First-principles data

- CH3-functionalized α-cristobalite SiO2(101) with 4.9 Si–CH3 sites/nm², surface O atom (bonded to 2 Si; 2.8 Å below the surface's top heavy atom; one of 8 alike): HSE06 ΔSCF on r²SCAN+rVV10 geometries (remark: its lab check passed, but had no case like this) binding energy Eb of the oxygen 1s level with respect to the vacuum level on a scale anchored to one measured peak 536.77 eV